Simulation summary

## Al2NiAg3 (C2/m, No. 12)
HSE06 results
remark: doubtful: it relaxed to a cell whose proportions differ from the given one's by over 8%
formation energy: -0.09 eV/atom